Simulation summary

[LAK on r2SCAN geometries] amorphous InGaZnO4, Zn atom (bonded to 4 O; 3.40 Å from the defect) at an O vacancy holding one H (charge +1; as H on metal; the missing O was bonded to 1 In and 2 Zn; nearest metals Zn at 2.0 Å, In at 2.1 Å, Zn at 2.3 Å, Ga at 2.8 Å and Ga at 3.0 Å) (remark: such values missed their lab check; a learned potential made the glass): electric quadrupole interaction constant C_Q(⁶⁷Zn) = -16.7 MHz
[r2SCAN] amorphous InGaZnO_x (In/Ga/Zn molar ratio 1/1/2), Zn atom (bonded to 5 O; 3.33 Å from the defect) at interstitial H (charge +1; as a hydroxyl; nearest metals In at 2.5 Å, In at 2.6 Å, Zn at 2.7 Å, In at 2.8 Å and Zn at 2.8 Å) (remark: such values missed their lab check; a learned potential made the glass): electric quadrupole interaction constant C_Q(⁶⁷Zn) = -5.6 MHz, asymmetry parameter η of the electric field gradient tensor = 0.79
[r2SCAN with semicore states] non-crystalline In-Zn oxide of metal composition In:Zn = 1:2, Zn atom (bonded to 4 O at 1.85 to 2.05 Å), defect-free quenched configuration #2 (remark: such values missed their lab check; a learned potential made the glass): electric quadrupole interaction constant C_Q(⁶⁷Zn) = -30.2 MHz
[LAK on r2SCAN geometries] non-crystalline In-Zn oxide of metal composition In:Zn = 1:3, Zn atom (bonded to 4 O at 1.88 to 2.02 Å), defect-free quenched configuration #1 (remark: such values missed their lab check; a learned potential made the glass): electric quadrupole interaction constant C_Q(⁶⁷Zn) = -15.4 MHz
[r2SCAN with semicore states] amorphous In-Ga-Zn oxide (In:Ga:Zn = 2:1:2), Zn atom (bonded to 4 O at 1.86 to 2.11 Å), defect-free, quenched sample 4 (remark: such values missed their lab check; a learned potential made the glass): electric quadrupole interaction constant C_Q(⁶⁷Zn) = -25.2 MHz